DFT results

formula, space group, system, method, result
AuCuCd2Pb2, "F222, no. 22", "(110) facet, 4.8 Å thin film", PBE, mean distance to the nearest neighbour 2.718 Å; distance between the film's outermost nuclei 3.986 Å; shortest distance between two atoms 2.640 Å
InAl2PAs2, "Cm, no. 8", "(010) facet, 6.1 Å thin film", PBEsol, mean distance to the nearest neighbour 2.417 Å; distance between the film's outermost nuclei 4.726 Å; shortest distance between two atoms 2.326 Å
Cd2HgSeTe2, P3m1, "(11-20) surface, 9.0 Å film", PBEsol, mean distance to the nearest neighbour 2.687 Å; distance between the film's outermost nuclei 7.497 Å; shortest distance between two atoms 2.585 Å
TiNb2N3, "Cmcm, no. 63", "(010) facet, 15.3 Å thin film", r²SCAN, mean distance to the nearest neighbour 2.150 Å; distance between the film's outermost nuclei 14.01 Å; shortest distance between two atoms 2.094 Å
Sc2In, "P6_3/mmc, no. 194", "(10-10) facet, 8.6 Å thin film", PBEsol, mean distance to the nearest neighbour 2.924 Å; distance between the film's outermost nuclei 7.237 Å; shortest distance between two atoms 2.827 Å
CoNi2Si6, "Immm, no. 71", "(100) facet, 7.6 Å thin film", PBE, mean distance to the nearest neighbour 2.328 Å; distance between the film's outermost nuclei 5.861 Å; shortest distance between two atoms 2.278 Å
LaAgZnAs2, "P3m1, no. 156", "(11-20) facet, 8.6 Å thin film", PBEsol, mean distance to the nearest neighbour 2.603 Å; distance between the film's outermost nuclei 6.855 Å; shortest distance between two atoms 2.487 Å
PtPdGeSi, Pmc21, "(010) surface, 12.2 Å film", PBEsol, mean distance to the nearest neighbour 2.438 Å; distance between the film's outermost nuclei 10.91 Å; shortest distance between two atoms 2.361 Å
CaGa2GeTe, "P6_3mc, no. 186", "(11-20) facet, 8.5 Å thin film", PBE, mean distance to the nearest neighbour 2.689 Å; distance between the film's outermost nuclei 7.189 Å; shortest distance between two atoms 2.380 Å
TiVO4, "P-42_1m, no. 113", "(100) facet, 6.8 Å thin film", PBEsol, mean distance to the nearest neighbour 1.819 Å; distance between the film's outermost nuclei 6.453 Å; shortest distance between two atoms 1.740 Å
TiNbC2, "R-3m, no. 166", "(11-20) facet, 7.7 Å thin film", PBEsol, mean distance to the nearest neighbour 2.107 Å; distance between the film's outermost nuclei 6.153 Å; shortest distance between two atoms 2.025 Å
ordered SnS1.4Se0.6, "Cm, no. 8", "ultrathin sheet, 1-layer", PBE+D3(BJ), mean distance to the nearest neighbour 2.606 Å; height between the outermost atoms 3.354 Å; lattice constant a 3.720 Å; lattice constant b 32.08 Å
Pt3S2Se4, "C2/m, no. 12", "(010) facet, 7.4 Å thin film", PBEsol, mean distance to the nearest neighbour 2.388 Å; distance between the film's outermost nuclei 5.706 Å; shortest distance between two atoms 2.298 Å
SrPdCdGa2, P4/nmm, "(110) surface, 6.6 Å film", PBEsol, mean distance to the nearest neighbour 2.689 Å; distance between the film's outermost nuclei 4.437 Å; shortest distance between two atoms 2.464 Å
Pd2In3, "P-3m1, no. 164", "(10-10) facet, 4.0 Å thin film", PBE, mean distance to the nearest neighbour 2.715 Å; distance between the film's outermost nuclei 2.923 Å; shortest distance between two atoms 2.708 Å
anatase TiO2, I41/amd, "(110) surface, 4.0 Å film", PBE, mean distance to the nearest neighbour 1.838 Å; distance between the film's outermost nuclei 2.825 Å; shortest distance between two atoms 1.797 Å
W2CoB2, "Immm, no. 71", "(100) facet, 6.3 Å thin film", PBEsol, mean distance to the nearest neighbour 2.023 Å; distance between the film's outermost nuclei 4.661 Å; shortest distance between two atoms 1.765 Å
In2GaAs3, P3m1, "(11-20) surface, 10.7 Å film", PBE, mean distance to the nearest neighbour 2.570 Å; distance between the film's outermost nuclei 9.271 Å; shortest distance between two atoms 2.465 Å
zirconium monosulfide, "P4/nmm, no. 129", "(001) facet, 5.4 Å thin film", LDA, mean distance to the nearest neighbour 2.568 Å; distance between the film's outermost nuclei 3.168 Å; shortest distance between two atoms 2.568 Å
ordered In0.2Ga0.8As, "I-4, no. 82", "(100) facet, 18.2 Å thin film", PBEsol, mean distance to the nearest neighbour 2.498 Å; distance between the film's outermost nuclei 17.26 Å; shortest distance between two atoms 2.435 Å
ordered Sc0.75In0.25N, "P4/mmm, no. 123", "(110) facet, 11.4 Å thin film", PBE, mean distance to the nearest neighbour 2.219 Å; distance between the film's outermost nuclei 9.289 Å; shortest distance between two atoms 2.163 Å
Au6Ag, C2/m, "(001) surface, 6.4 Å film", PBEsol, mean distance to the nearest neighbour 2.745 Å; distance between the film's outermost nuclei 5.066 Å; shortest distance between two atoms 2.702 Å
zirconium diphosphide, "Pnma, no. 62", "(010) facet, 5.2 Å thin film", PBEsol, mean distance to the nearest neighbour 2.338 Å; distance between the film's outermost nuclei 3.878 Å; shortest distance between two atoms 2.192 Å
ordered Sc0.5Al0.5N, "P4/mmm, no. 123", "(110) facet, 12.8 Å thin film", LDA, mean distance to the nearest neighbour 2.071 Å; distance between the film's outermost nuclei 10.76 Å; shortest distance between two atoms 1.965 Å
HfZrSe3Te, Pm, "sheet, 2 layers", PBE+D3(BJ), mean distance to the nearest neighbour 2.703 Å; height between the outermost atoms 9.764 Å; mean spacing of the layers 6.290 Å
ordered Ga0.25Al0.75As, "P-3m1, no. 164", "(11-20) facet, 9.3 Å thin film", PBEsol, mean distance to the nearest neighbour 2.462 Å; distance between the film's outermost nuclei 9.810 Å; shortest distance between two atoms 2.386 Å
GdPd2P2, I4/mmm, "(100) surface, 6.2 Å film", PBE, mean distance to the nearest neighbour 2.468 Å; distance between the film's outermost nuclei 4.336 Å; shortest distance between two atoms 2.185 Å
cubic strontium difluoride, "Fm-3m, no. 225", "(111) facet, 13.2 Å thin film", r²SCAN, mean distance to the nearest neighbour 2.497 Å; distance between the film's outermost nuclei 11.67 Å; shortest distance between two atoms 2.491 Å
ordered Sb2S1.5Te1.5, "Cm, no. 8", "ultrathin sheet, 2 ML", PBE+D3(BJ), mean distance to the nearest neighbour 2.755 Å; height between the outermost atoms 17.24 Å; mean spacing of the layers 9.770 Å
ordered In0.8Al0.2P, "Imm2, no. 44", "(100) facet, 6.2 Å thin film", PBE, mean distance to the nearest neighbour 2.483 Å; distance between the film's outermost nuclei 4.692 Å; shortest distance between two atoms 2.337 Å
wilkmanite (Ni3Se4), C2/m, "(110) surface, 6.9 Å film", PBE, mean distance to the nearest neighbour 2.329 Å; distance between the film's outermost nuclei 5.702 Å; shortest distance between two atoms 2.282 Å
hexagonal GST-124, "R-3m, no. 166", "(10-11) facet, 11.2 Å thin film", PBE, mean distance to the nearest neighbour 2.882 Å; distance between the film's outermost nuclei 11.51 Å; shortest distance between two atoms 2.724 Å